germanium (P6_3/mmc, #194), Ge-site Bi substitution at the I3 (T2) fault lying in the (0001) plane, charge +1, relative to its site in the bulk by PBEsol on rescaled r2SCAN geometries (VASP) (remark: not checked against measurements) => segregation energy in a hexagonally stacked layer 1.2 Å from the fault centre -0.004 eV, site energy at 2.1 Å from the fault center (cubic stacking) 0.047 eV
carborundum (P6_3mc, #186), substitutional Al on the Si site at the (3,1) single Shockley stacking fault on the (0001) plane, 4H polytype, Zhdanov numbers counted towards the Si face, charge -1, relative to its hexagonal site in the bulk on the polar fault's lower-energy side by PBEsol on rescaled r2SCAN geometries (VASP) (remark: not checked against measurements; uncertain by about 0.005 eV from the potential step across the fault) => site energy at 0.9 Å from the fault center toward the anion face (cubic stacking) 0.014 eV, site energy ΔE in a hexagonal (h) stacking environment, 1.6 Å from the centre of the planar defect towards the cation-terminated face -0.062 eV
gallium monoarsenide (F-43m, #216), As monovacancy at the (111) extrinsic SF, charge +1, relative to its site in the bulk on the polar fault's lower-energy side by r2SCAN (VASP) (remark: not checked against measurements; uncertain by about 0.005 eV from the potential step across the fault) => site energy at 1.2 Å from the fault center toward the cation face (cubic stacking) -0.032 eV, segregation energy E_seg (negative if favourable) in locally hexagonal stacking, 2.0 Å from the fault centre on the anion-face side -0.043 eV, site energy ΔE in a hexagonal (h) stacking environment, 4.5 Å from the centre of the planar defect towards the cation-terminated face -0.039 eV, site energy at 5.3 Å from the fault center toward the anion face (cubic stacking) -0.041 eV, site energy at 8.6 Å from the fault center toward the anion face (cubic stacking) 0.000 eV
Si (Fd-3m), interstitial Pd at the intrinsic stacking fault on (111), charge 0, relative to its lowest site in the bulk by HSE06 on r2SCAN geometries (VASP) (remark: not checked against measurements) => relative energy of the site adjacent to 6 silicon atoms at a distance of 0.1 Å from the middle of the fault -0.101 eV